Calculated properties

We ran HSE06 on LiPd<sub>2</sub>In (space group Fm-3m) and found that its average DOS within approximately ±0.2 eV of the Fermi level is 0.347 states/eV per atom and its avg. Fermi velocity v<sub>F</sub> is 9.409 10⁵ m/s.

We ran HSE06 on TiAl<sub>4</sub> (space group I4/m) and found that its average DOS within approximately ±0.2 eV of the Fermi level is 0.460 states/eV per atom, its Hill-averaged shear modulus G<sub>H</sub> is 38.91 GPa, its Hill Young's modulus E<sub>H</sub> is 103.1 GPa, its C11 is 129.2 GPa, its C12 is 103.6 GPa and its C13 is 64.55 GPa.

When HfZrIr<sub>6</sub>B (space group F-43m) (-1.5% biaxial strain in the (001) plane) is calculated with BEEF-vdW, the average DOS within approximately ±0.2 eV of the Fermi level is 0.392 states/eV per atom.

When L21 Ni<sub>2</sub>CuSn (+4.5% shear strain between [110] and [001]) is calculated with r2SCAN, the average DOS within approximately ±0.2 eV of the Fermi level is 0.519 states/eV per atom, the avg. Fermi velocity v<sub>F</sub> is 6.419 10⁵ m/s, the total energy per atom referenced to zero strain is 7.985 meV atom⁻¹ and the shear component of the stress tensor is 4.434 GPa.

We ran optB86b-vdW on Ti3Sn (space group Cmcm) (at 12 GPa) and found that its average DOS within approximately ±0.2 eV of the Fermi level is 0.862 states/eV per atom.

When ordered CaSi<sub>0.25</sub>Ge<sub>0.75</sub> (space group Cm) (on the lattice of Sr4SiGe3) is calculated with r²SCAN+D3(BJ)+SOC, the average DOS within approximately ±0.2 eV of the Fermi level is 0.376 states/eV per atom.

When TiAu4 (space group I4/m) (+1% biaxial strain in the (001) plane) is calculated with LDA (remark: doubtful: the average over energy may be far from the value at the Fermi level itself, and can even change the other way), the average DOS within approximately ±0.2 eV of the Fermi level is 0.636 states/eV per atom.

We ran HSE06 on Ni<sub>5</sub>Au<sub>2</sub>Sb (space group I4/mmm) (remark: doubtful: it relaxed to a cell whose proportions differ from the given one's by over 8%) and found that its average DOS within approximately ±0.2 eV of the Fermi level is 0.397 states/eV per atom.